Task: estimate the DFT-r2SCAN result for the (10-10) surface of Zr5InPb3 (P63/mcm).
Answer: vacuum work function 4.20 eV

Task: estimate the vdW-DF-cx result for Gd2C (#166).
Answer: theoretical bandgap energy 0.00 eV

Task: estimate the the study of adsorption in BEEF-vdW (on RPBE's structures) result for the (110) surface of Zr2N (P42/mnm).
Answer: σ(E_ads) of CO from the BEEF-vdW ensemble 0.20 eV

Task: estimate the r2SCAN+rVV10 result for the (11-1) surface of In31MoTe16S32 (Cm) (remark: may be polar).
Answer: surface energy per unit area 0.54 J m-2

Task: estimate the DFT-r2SCAN result for ThSnPo (P4/nmm).
Answer: mean atomic volume 31.4 Å³ per atom

Q: What does r2SCAN+rVV10 give for SrPd4Bi12 (#204)?
A: The net magnetization is 0.00 Bohr magnetons per atom.

Task: estimate the DFT-PBEsol result for Pd6B (#15).
Answer: heat of formation -0.20 eV per atom

Q: What does r2SCAN+rVV10 give for the (100) surface of RuC4O4 (Ibam)?
A: The surface energy per unit area is 0.10 J m-2.

Task: estimate the DFT-r2SCAN result for SrAlSiH (#156).
Answer: bulk modulus 56 GPa

Task: estimate the DFT-r2SCAN result for Bi2Zr2O7 (Fd-3m).
Answer: heat of formation -2.55 eV per atom

Q: What does DFT-r2SCAN give for the (10-14) facet of CaZr(BO3)2 (#148) (on: cation)?
A: The cation-site NH3 adsorption energy is -1.41 eV.

Task: estimate the the study of adsorption in HSE06 (starting from r2SCAN's structures) result for the (110) facet of MgFeGaO4 (#74) (slab: large).
Answer: OH adsorption energy (HSE06) -0.03 eV

Q: What does HSEsol give for La11Au12GaBi16 (#3)?
A: The theoretical bandgap energy is 0.00 eV.

Task: estimate the r2SCAN+rVV10 result for Hg8Cd3RhTe8S4 (#8).
Answer: bulk modulus 34 GPa

Q: What does DFT-r2SCAN give for the (001) surface of HfAg (P4/nmm)?
A: The hydrogen adsorption energy calculated with the r²SCAN functional is -0.23 eV.

Task: estimate the DFT-r2SCAN result for CaRu2B2C (#139).
Answer: net magnetization 0.37 Bohr magnetons per atom